DFT results

| crystal | symmetry | system | functional | refractive index at 589 nm with excitons | expt. |
|---|---|---|---|---|---|
| tetragonal BaMgO$_2$ | P4/nmm, #129 | - | HSE06+BSE | 2.089 | - |
| cubic BN | - | under biaxial strain of +0.8% in the (110) plane | HSE06+BSE | 2.248 | unstrained BN (zincblende, F-43m): refractive index 2.117 (nominally at 540-590 nm) |
| B2 RbI | - | - | HSE06+BSE | 1.997 | RbI (Fm-3m): refractive index 1.647 (single crystal, at 589 nm, 298 K) |
| alpha-GaN | - | under +1.5% shear between [0001] and [1$\bar{1}$00] | HSE06+BSE | 2.462 | unstrained GaN (wurtzite, P63mc): refractive index 2.5 (298 K, near band gap energy) |